DFT results

Q: What does rev-vdW-DF2//r²SCAN+rVV10 give for the reaction Hf(MeCp)2Me(OMe) → Hf(MeCp)2(OMe)* + Me* (Hf(MeCp)2Me(OMe) = methoxo(methyl)bis(methylcyclopentadienyl)hafnium) at a full inhibitor layer of 3-hexyne (bound by hexyne → C6H9* + ½ H2; 3.2 per nm²) on pristine Ru(0001) (lateral cell area: 1.57 nm²) (remark: not checked against measurements; an unconfirmed saddle)?
A: The E_TS relative to the separated reactants is 1.89 eV, the activation barrier from the adsorbed state is 2.53 eV and the ΔE‡ shift of the TS level by the inhibitor (inhibited − uninhibited, best site on each) is 3.09 eV.

Q: What does ωB97M-V//r²SCAN+rVV10 give for the reaction O-H* + Ru(EtCp)2 → O-Ru(EtCp)* + EtCpH (Ru(EtCp)2 = bis(ethylcyclopentadienyl)ruthenium) at a full inhibitor layer of (diethylamino)trimethylsilane (bound by SiMe3(NEt2) + H* → SiC3H9* + C4H11N; 2.8 per nm²) on amorphous SiO2 with 4.1 OH per nm² (1.45 nm² cell) (remark: not checked against measurements; from a constrained structure, not a true saddle; one patch of a glass that a learned potential made; the slab has a lower form)?
A: The E_TS relative to the separated reactants is 5.08 eV and the activation barrier from the adsorbed state is 5.83 eV.